transition-state theory on r2SCAN+rVV10 gives the reaction Ge-O + CH3OH → Ge-OCH3 + H-O of one molecule with one Ge-O bond in amorphous GeO2 (at one 1.77 Å bond picked for a low transition state, with the attacked Ge bonded to 4 O, and the leaving O to 2 Ge at an angle of 124° to the bond) (remark: not checked against measurements; a learned potential made the glass; other bonds change too; may be several orders of magnitude too high; no tunnelling or back reaction) a log10(r/s⁻¹) for the per-bond rate r at 25 °C and an equilibrium gas pressure of 1 bar of 1.2.
LAK on r2SCAN geometries gives a Ga atom (bonded to 5 O at 1.88 to 2.15 Å) in amorphous oxide with a metal composition of In:Ga:Zn = 1:4:1 (defect-free, quenched sample 7) (remark: such values missed their lab check; a learned potential made the glass; the sign means little, as η is near 1) a NQCC C_Q for Ga-71 of -19.1 MHz.
RPBE gives interstitial C diffusion in face-centered cubic Au (path: the lowest for long-range travel) (remark: the same calculation in PBEsol missed its lab check) a migration volume ΔVm = ∂Em/∂P of -0.9 Å³, a lowest slope of migration energy vs. tensile biaxial strain in the (111) plane among hop orientations of -61 meV/%, a dE_m/dε for in-plane biaxial strain, (111) plane (ε > 0 in tension, max. over orientations) of 25 meV/% and a change in migration barrier per unit tensile strain, uniaxial stress along [100] of 1 meV/%.
LAK on r2SCAN geometries predicts that an O atom (bonded to 2 In and 1 Zn; to 3 In and 1 Zn without the defect; 2.78 Å from the defect) at an O vacancy with one H 3.4 Å away (charge -1; as H on metal; the missing O was bonded to 3 In and 1 Zn; the metals nearest to the vacant site are Ga at 1.6 Å, In at 1.7 Å, In at 2.4 Å, Zn at 3.0 Å and In at 3.6 Å) in amorphous oxide with a metal composition of In:Ga:Zn = 2:1:1 (remark: such values missed their lab check; a learned potential made the glass; metals trap two of the electrons, and in HSE06 such forms are almost never as stable as charge +1) has an oxygen-17 quadrupolar coupling C_Q of 4.40 MHz.
HSE06 on r2SCAN geometries predicts that an In atom (bonded to 5 O and 1 H; to 6 O without the defect; 2.31 Å from the defect) at an O vacancy holding two H (charge +2; as one H on metal and a hydroxyl; the missing O was bonded to 3 In and 1 Zn; nearest metals Zn at 1.8 Å, In at 2.2 Å, In at 2.3 Å, In at 2.8 Å and In at 3.0 Å) in amorphous indium zinc oxide with an atomic In:Zn ratio of 1:1 (remark: such values missed their lab check, which had only other elements; a learned potential made the glass) has a ¹¹⁵In NMR quadrupolar coupling parameter C_Q of 73 MHz.
PBEsol ΔSCF on r2SCAN+rVV10 geometries predicts that a Co atom (in C12H10Co2O6; bonded to 4 C and Co, and to O of the surface) of reacted dicobalt hexacarbonyl tert-butylacetylene (rearranged) on bare (1̄11) surface of monoclinic ZrO₂ (coverage 0.75 per nm²) (remark: not checked against measurements; other products may be lower; less sure for a transition metal in a compound) has a core-level Co 2p3/2 binding-energy shift (relative to Co bonded to 5 C and Co in gaseous CCTBA) of -0.48 eV.
HSE06 ΔSCF on r2SCAN+rVV10 geometries predicts that a C atom (bonded to 3 H and C; C-C 1.52 Å) of intact adsorbed Hf(NEtMe)4 on α-cristobalite-type SiO₂(101) with a surface fluorine concentration of 4.9 × 10¹⁸ atoms m⁻² (coverage 0.61 per nm²) (remark: its lab check passed, but had no case like this) has a BE(C 1s) relative to E_vac of the surface prior to adsorption (single-line experimental calibration) of 291.09 eV.
RPBE on r2SCAN+rVV10 geometries predicts that a shorted capacitor of polar (Pca21) Hf0.5Zr0.5O2 (001) between W(110) electrodes (8 cation planes thick, ordered alloy, bcc W strained to fit the film, abrupt single-domain model, polarization counted from cubic fluorite, with Sc in place of all the outermost cations and 1/2 O removed for each outermost cation at its top interface, polarized away from the top interface) (remark: the same calculation in HSE06 missed its lab check) has an electron Schottky barrier height with polarization pointing away from the interface of 2.17 eV, a conduction-band offset from the electrode Fermi level (P toward the interface) of 1.82 eV, a Schottky barrier for holes ΦBp (P away from the contact) of 1.99 eV and an EF − EV at the interface that the polarisation points towards of 2.34 eV.
RPBE ΔSCF on r2SCAN+rVV10 geometries gives a C atom (bonded to H, 2 C and Ir; one of 5 alike) of intact adsorbed (1,3-cyclohexadiene)(methylcyclopentadienyl)iridium on bare Ir(111) (coverage 0.98 per nm²) (remark: its lab check passed, but had no case like this; partly dissociated, with a bond stretched by over 18%) a C 1s BE (vs. EF, one-point calibration to experiment) of 283.94 eV.
PBEsol predicts that La-doped antipolar orthorhombic Pbca Hf₀.₅Zr₀.₅O₂ with 12.5% La on the cation sites and 3.12% charge-compensating O vacancies on the O sites (clamped to the polar phase's (001) plane at +2% biaxial strain, in its own lowest orientation, one quasi-random Hf14Zr14La4O62 cell) (remark: not checked against measurements) has a smallest of the three pseudocubic lattice parameters of 5.009 Å, a median of the three pseudocubic lattice parameters of 5.208 Å and a pseudocubic long-axis length of 5.384 Å.
r2SCAN+rVV10 predicts that a bilayer of GaSe-type Ga2SSe (S-Ga-Ga-Se from the bottom) on ZrS2 in AbC BaaB stacking (sites lettered from the bottom, anions in capitals, strained to a common lattice) (remark: not checked against measurements) has an energy relative to AbC AccA stacking of 10.85 meV per unit cell, an interlayer spacing d (between the facing atomic planes) of 3.139 Å, an electrostatic potential step Δφ across the slab (vacuum above minus below) of 204.6 mV, an ω_shear (rigid layers) of 14.3 cm-1, a wavenumber of the rigid-layer breathing mode of 31.9 cm-1 and an interlayer electron transfer (bottom to top) of 0.20 ×10¹² cm⁻².
r2SCAN predicts that an O atom (neighbours Ga at 1.88 Å (which has 5 O), Ga at 1.93 Å (4 O), Ga at 1.94 Å (4 O); 2.35 Å from the defect) at interstitial H (charge -1; as H on metal; nearest metals Ga at 1.7 Å, Ga at 1.9 Å, Ga at 2.7 Å, Ga at 3.3 Å and Ga at 3.4 Å) in amorphous Ga-Zn oxide (Ga:Zn = 5:1) (remark: not checked against measurements; a learned potential made the glass; usually not the lowest form at this charge; without the cell's charged background, about 0.2 eV higher per unit of positive charge; with the core hole its sign may differ) has an initial-state contribution to the O 1s binding energy shift from the average over O atoms in the defect-free film of -0.24 eV and an initial-state O 1s core-level shift (CLS) from the same atom's binding energy in the pristine structure of -0.63 eV.
transition-state theory on r2SCAN+rVV10 with PBEsol's prefactor gives a single Hf adatom at an A step (with a square microfacet) of Pd(111) (remark: this method missed its lab check on barriers; the adatom is metastable, as it's lower once it enters or rearranges the surface; the slab's magnetism may be an artefact; the prefactor is assumed, and may be tenfold off) a step-edge exchange rate per path for adatom descent at 25 °C of 2.4e+08 s⁻¹, a step-edge exchange rate per path for adatom descent at 100 °C of 1.5e+09 s⁻¹, a step-edge exchange rate per path for adatom descent at 250 °C of 1.2e+10 s⁻¹ and a step-edge exchange rate per path for adatom descent at 400 °C of 3.9e+10 s⁻¹.
ωB97X-D3(BJ) gives the reactant complex of the gas-phase oxidative addition MoI4 + N2H4 → Mo(NH2)2I4 (triplet) an interatomic distance for the N–N bond that undergoes cleavage of 1.45 Å, a Mayer bond index of the scissile N–N bond of 1.03, a bond distance d_Mo–N of the shorter bond created by the reaction of 2.27 Å, a MBO of the shorter Mo–N bond formed by the reaction of 0.45, a Mo–N distance for the longer bond formed in the reaction of 3.27 Å and a Mo-N Mayer index, longer of the reaction's new bonds of 0.03.
ωB97M-V/SMD//B3LYP-D4 with no outer waters predicts that the aqueous conversion of [Hg(C3H2O4)(OH)(H2O)]⁻ (T-shaped, singlet, ligand bound by 1 carboxyl O) to [Hg(C3H2O4)(OH)]⁻ (T-shaped, singlet, ligand bound by 2 carboxyl O) (balanced by liquid water; ligand, in any protonation state: malonate) (remark: not checked against measurements) has a ΔG°(25 °C) of 3.1 kJ mol⁻¹.
LAK on r2SCAN geometries gives an In atom (bonded to 6 O; 2.61 Å from the defect) at an O vacancy holding two H (charge +2; as one H on metal and a hydroxyl; the missing O was bonded to 4 In; nearest metals In at 1.9 Å, In at 2.0 Å, In at 2.4 Å, In at 2.6 Å and In at 3.3 Å) in amorphous In-Zn oxide (In:Zn = 2:1) (remark: such values missed their lab check, which had only other elements; a learned potential made the glass; includes a lasting rearrangement of the glass; the sign means little, as η is near 1) a ¹¹⁵In NMR quadrupolar coupling parameter C_Q of 183 MHz.
r2SCAN+rVV10 gives a 3-atom Mg cluster on bare WC(0001), ending in W (lowest heaped or upright form) (remark: the program warned about an electronic state; the heaped form may be barely stable, or a saddle) a shortest intracluster Mg–Mg distance of 2.95 Å, a shortest distance to a surface W atom of 2.93 Å, a sum of the Bader charges of the cluster atoms of 1.09 e, a cluster net spin magnetic moment from Hirshfeld analysis of 0.5 μB and an adhesion energy relative to the free cluster frozen in its supported geometry (positive = bound) of 2.82 eV.
DD-r2SCAN predicts that the Mnᵢ–B_{Si} center in diamond cubic Si [Fd3̄m, cubic] (net spin 5 μB at charge +1 and 4 μB at charge 0) (remark: such values missed their lab check) has an E(q = +1, Req of q = 0) − E(q = +1, Req of q = +1) of 0.08 eV, a HR factor, q = +1, starting at the q = 0 geometry of 2.8, an effective vibrational energy ħΩ of the charge +1 state along the +1/0 configuration coordinate of 28 meV, an E(q = 0, Req of q = +1) − E(q = 0, Req of q = 0) of 0.07 eV, a HR factor, q = 0, starting at the q = +1 geometry of 2.6 and an effective vibrational energy ħΩ of the charge 0 state along the +1/0 configuration coordinate of 28 meV.
PBE0-D3(BJ) on r2SCAN+rVV10 geometries predicts that the reaction Ti-O + NH3 → Ti-NH2 + H-O of one molecule with one Ti-O bond in amorphous-phase TiSi₂O₆ (at one 1.82 Å bond picked for a low transition state, with the attacked Ti bonded to 6 O, and the leaving O to 1 Si and 1 Ti at an angle of 140° to the bond) (remark: the same calculation in r2SCAN+rVV10 missed its lab check on reaction energies; a learned potential made the glass; other bonds change too; the search is unsure in glasses with a metal; the attacked bond doesn't fully break) has an overall reaction energy from the free gas molecule and guest-free glass to the product (negative if downhill) of -0.61 eV.
PBEsol ΔSCF on HSE06 geometries gives an O atom (bonded to 1 Zr at 2.05 Å and 2 Hf at 2.11 to 2.13 Å; 5.1 Å from the defect's centre; 2.8 Å into the amorphous Hf0.5Zr0.5O2 from the interface) at an O vacancy (charge 0; 5.6 Å into the amorphous Hf0.5Zr0.5O2 from the interface) in a stack of Hf₀.₅Zr₀.₅O₂ on SiO₂ (both amorphous) (remark: atoms' shifts narrowly missed their lab check; one small model of the interface; includes a wider rearrangement of the stack) an O 1s binding energy shift with respect to the same atom without the defect of 0.11 eV, an O 1s ΔBE, initial-state part (with defect minus without, same atom) of 0.14 eV and a core-hole screening contribution to the O 1s shift with respect to the same atom in the absence of the defect of -0.03 eV.
r2SCAN gives an O atom (bonded to 3 In; 3.39 Å from the defect) at interstitial H (charge -1; as H on metal; nearest metals In at 1.7 Å, In at 2.2 Å, In at 2.6 Å, In at 2.8 Å and In at 2.9 Å) in In₂O₃ with an amorphous structure (remark: such values missed their lab check; a learned potential made the glass; usually not the lowest form at this charge) an oxygen-17 quadrupolar coupling C_Q of 6.58 MHz and an EFG tensor asymmetry of 0.50.
r2SCAN+rVV10 predicts that the etch step H(g) → H (on the site's neighbour N), with the surface's Si-N parted (the first reaction of H• near the Si-N back bond of (*N)2SiF2; once the site has reacted with 1 HF) on amorphous Si₃N₄ surface bearing 4.3 fluorine atoms and 4.3 NH groups per square nanometer (near the site: one N that starts bonded to Si at 1.72, Si at 1.74 and Si at 1.77 Å, 1.16 nm² cell) (remark: not checked against measurements; one patch of a glass that a learned potential made; one site of one small amorphous model; the surface is metastable, as it has a lower form) has a reactant adsorption energy (negative if bound) of -0.11 eV.
PBEsol on HSE06 geometries predicts that In on Ga's site next to a vacancy of Ga in beta-Ga2O3 [C2/m] (charge -2, spin 1/2, on the Ga site with 4 O at a mean 1.84 Å and the Ga site with 6 O at a mean 2.00 Å, about Cs symmetry, nucleus: Ga with 6 O at 1.93 to 2.06 Å, part of the defect, 3.59 Å from the atom with the most spin) (remark: the isotropic part lacks core polarization) has an isotropic hf interaction constant a of ⁶⁹Ga of -8.04 MHz and an axial hyperfine coupling constant b of ⁶⁹Ga (with A∥ = a + 2b) of 0.42 MHz.
r2SCAN gives amorphous Ir₄₅Ta₅₅ with one added Re atom (relaxed from the largest voids, mean over sites) (remark: a learned potential made the glass) a Bader effective charge of Re at its stable site, positive for electron loss of -0.63 e, a V_Bader(Re) at the energy minimum of 18.0 Å³, a Re magnetic moment at the energy minimum of 0 μB and a dNN of Re at its relaxed site of 2.54 Å.